DFT results

clean (110)-oriented GaP surface, neutral C atom on P's site, 1.25 nm² surface cell by HSE06-D3(BJ)//r2SCAN+rVV10 (remark: r2SCAN+rVV10 missed its lab check; its electronic state is in doubt) → E_seg (layer 6 → top layer), negative if favorable -0.46 eV, ΔE_seg from layer 6 to layer 2, negative when the atom prefers layer 2 -0.22 eV, segregation energy from the 6th to the 3rd atomic layer, negative if favorable 0.05 eV, fourth-layer segregation energy, referenced to the sixth layer, negative if favourable -0.06 eV
clean (110)-oriented GaAs surface, neutral Mg atom on Ga's site, 1.35 nm² surface cell by rev-vdW-DF2//r2SCAN+rVV10 (remark: r2SCAN+rVV10 missed its lab check) → E_seg (layer 6 → top layer), negative if favorable -0.09 eV, ΔE_seg from layer 6 to layer 2, negative when the atom prefers layer 2 -0.15 eV, segregation energy from the 6th to the 3rd atomic layer, negative if favorable 0.01 eV, fourth-layer segregation energy, referenced to the sixth layer, negative if favourable -0.01 eV
H-covered Ge(110), neutral N atom on Ge's site, 1.36 nm² cell by rev-vdW-DF2//r2SCAN+rVV10 (remark: r2SCAN+rVV10 missed its lab check) → E_seg (layer 6 → top layer), negative if favorable -1.29 eV, ΔE_seg from layer 6 to layer 2, negative when the atom prefers layer 2 -0.30 eV, segregation energy from the 6th to the 3rd atomic layer, negative if favorable -0.04 eV, fourth-layer segregation energy, referenced to the sixth layer, negative if favourable -0.03 eV, segregation energy from the sixth atomic layer to the top atomic layer, with that site's H released to the gas as ½ H2 (negative if favourable) -1.40 eV
clean GaAs(110), neutral Sn atom on Ga's site, 1.35 nm² cell by r2SCAN+rVV10 (remark: this method missed its lab check) → E_seg (layer 6 → top layer), negative if favorable -1.17 eV, ΔE_seg from layer 6 to layer 2, negative when the atom prefers layer 2 -0.45 eV, segregation energy from the 6th to the 3rd atomic layer, negative if favorable -0.28 eV, fourth-layer segregation energy, referenced to the sixth layer, negative if favourable -0.18 eV
Ge(110) surface with H termination, neutral S atom on Ge's site, 1.36 nm² surface cell by RPBE//r2SCAN+rVV10 (remark: r2SCAN+rVV10 missed its lab check; includes a rearrangement of the surface) → E_seg (layer 6 → top layer), negative if favorable -0.99 eV, ΔE_seg from layer 6 to layer 2, negative when the atom prefers layer 2 -0.70 eV, segregation energy from the 6th to the 3rd atomic layer, negative if favorable -0.17 eV